| compound | symmetry | system | method | relative coherence contribution to the lattice thermal conductivity at 300 K (BTE, r2SCAN+U, mass of one element modified) [%] | ratio of four-phonon to total scattering for heat-transporting modes at T = 300 K in an r2SCAN+U BTE calculation with the mass of one atomic species altered [%] | phonon mean free path at 50% cumulative lattice thermal conductivity at 300 K (BTE, r2SCAN+U, one element's mass changed) [nm] | lattice thermal conductivity along the a axis at 300 K from the Boltzmann transport equation using r²SCAN+U, with the mass of one element altered [W m⁻¹ K⁻¹] | κ_lat,b(300 K) from r²SCAN+U BTE calculations with the mass of one atomic species changed [W m⁻¹ K⁻¹] | c-axis lattice thermal conductivity at 300 K from the Boltzmann transport equation in r2SCAN+U with the atomic mass of one element modified [W m⁻¹ K⁻¹] |
|---|---|---|---|---|---|---|---|---|---|
| Lu3CuO6 | P-1, #2 | temperature: 300, mass of: Lu, mass: 69.7 | Boltzmann equation in r2SCAN+U, with Lu's mass set to 69.7 | 5.00 | 8.0 | 74.7 | 9.52 | 9.09 | 7.41 |
| CaAg2O4 | I41/a | temperature: 300, mass of: Ca, mass: 200.6 | Boltzmann equation in r2SCAN+U, with Ca's mass set to 200.6 | 2.87 | 4.7 | 78.1 | 7.76 | 7.76 | 8.63 |
| Cu2CdO4 | I41/a, #88 | temperature: 300, mass of: Cd, mass: 40.1 | Boltzmann equation in r2SCAN+U, with Cd's mass set to 40.1 | 3.40 | 5.0 | 41.3 | 10.75 | 10.75 | 14.23 |
| BaNiTeO6 | P312, #149 | temperature: 300, mass of: Ba, mass: 40.0 | Boltzmann equation in r2SCAN+U, with Ba's mass set to 40 | 1.19 | 3.9 | 40.8 | 14.30 | 14.30 | 5.48 |
| 3R-CuGaO2 | - | temperature: 300, grain: 20, mass of: Ga, mass: 52.0 | Boltzmann equation in r2SCAN+U, with Ga's mass set to 52 | 0.56 | 14.9 | 84.5 | 24.64 | 24.64 | 45.73 |
| CsCuO2 | Cmcm, #63 | temperature: 300, mass of: Cs, mass: 23.0 | Boltzmann equation in r2SCAN+U, with Cs's mass set to 23 | 6.29 | 18.0 | 8.2 | 1.41 | 1.55 | 10.47 |
| GaSbO4 | Cmmm, #65 | temperature: 300, mass of: Ga, mass: 52.0 | Boltzmann equation in r2SCAN+U, with Ga's mass set to 52 | 1.00 | 4.0 | 63.4 | 36.71 | 18.87 | 47.89 |